DFT results

compound; symmetry; case; method; defect formation energy [eV]
Hf₃NiPt₂; No. 63; neutral V_Ni, Ni-rich; r2SCAN; 2.21
Gd₁₂Ga₄O₂₃; No. 6; neutral V_Ga, Ga-rich; r2SCAN; 1.64
Ba₄Fe₆O₁₂(SeO₄); No. 217; neutral V_O, O-rich; r²SCAN+rVV10; 1.32
Li₂Mo₃Te₄; No. 2; neutral V_Te, Te-rich; r²SCAN+rVV10; 2.56
TiMoN2; P63/mmc; neutral N vacancy, N-rich; r2SCAN; -0.33
YScN₂; No. 166; neutral V_Sc, Sc-rich; r2SCAN; 9.15
La₅RhSn₄; No. 63; neutral V_Sn, Sn-rich; r2SCAN; 2.19
Ba₄AsTe₂Br; No. 139; neutral V_As, As-rich; r²SCAN+rVV10; 3.41